Calculated properties

mTASK predicts that monoclinic ScBiSb2Se2Te4 [No. 6] has an average electron effective mass of 0.30 mₑ.

PBEsol gives monoclinic CsRbAs2F8 [No. 5] a cell volume per atom of 20.1 Å³/atom.

PBEsol predicts that tetragonal Ga3P2As [No. 119] (-3% biaxial strain in the (001) plane) has a wavenumber of the lowest-lying optical phonon at the Brillouin zone centre (negative if imaginary) of 75.62 cm-1.

PET-OMat-S (machine-learned potential) gives Na2CuTaS4 [I-42m] a bulk modulus K of 37 GPa.

PET-OMat-S (machine-learned potential) gives orthorhombic KNaCu2Br4 [No. 23] a shear modulus (VRH average) of 3.19 GPa, an isotropic Young's modulus in the Voigt–Reuss–Hill (VRH) scheme of 8.62 GPa, a ν_VRH of 0.350, a polycrystalline P-wave velocity of 2.022 km/s, a shear sound speed (polycrystalline) of 0.972 km/s and an elastic Debye temperature θ_D of 103.3 K.

r2SCAN+rVV10+SOC predicts that hexagonal NbMoS2Se2 [No. 187] has a mean density of states in a window of roughly ±0.2 eV centred on E_F of 0.524 states/eV per atom.

r2SCAN predicts that monoclinic Tl3In2Cl2Br3 [No. 8] has a mean nearest-neighbour (NN) distance of thallium for a coordination number of 6 of 3.285 angstrom and a mean nearest-neighbour (NN) distance of indium for a coordination number of 6 of 3.276 angstrom.

r2SCAN predicts that rhombohedral YWN3 [No. 161] (-1% uniaxial strain along [11-20]) (remark: without LO-TO splitting) has a highest-frequency Γ mode without LO–TO splitting of 987 cm-1.

TASK predicts that cubic Ca2ScTaO6 [No. 225] (remark: doubtful) has a hole effective mass (harmonic mean over directions) of 1.320 mₑ.

PBEsol predicts that rhombohedral InGa3P3As [No. 160] (remark: without LO-TO splitting) has a highest-frequency Γ mode without LO–TO splitting of 362 cm-1.

r2SCAN gives tetragonal HfVGa [No. 129] a cell volume per atom of 16.7 Å³/atom.

MACE-MPA-0 (machine-learned potential) predicts that trigonal Ba3Au2Hg2As4 [No. 164] has a shear modulus (VRH average) of 25.94 GPa, an isotropic Young's modulus in the Voigt–Reuss–Hill (VRH) scheme of 65.93 GPa, an elastic stiffness constant C11 of 100.1 GPa, an elastic stiffness constant C12 of 33.63 GPa, an elastic stiffness constant C13 of 25.90 GPa and an elastic stiffness constant C33 of 69.02 GPa.

HSE06 gives orthorhombic In2NAs [No. 26] a mean density of states in a window of roughly ±0.2 eV centred on E_F of 0.029 states/eV per atom.

r2SCAN+rVV10 gives rock-salt lead selenide (+1% biaxial strain in the (110) plane) (remark: without LO-TO splitting) a highest-frequency Γ mode without LO–TO splitting of 46 cm-1. In experiments on unstrained PbSe (NaCl type, Fm-3m), the zone-centre TO phonon is 44 cm⁻¹ (77 K).

PBEsol gives monoclinic Pb3S2Se [No. 15] (-2.4% biaxial strain in the (001) plane) a ΔE vs. the undeformed cell of 7.265 meV per atom and a mean in-plane stress (negative in compression) of -1.852 GPa.

PBEsol gives PbZn3Se4 [P-43m] (on the lattice of PbZn3S4) a wavenumber of the lowest-lying optical phonon at the Brillouin zone centre (negative if imaginary) of -29.93 cm-1.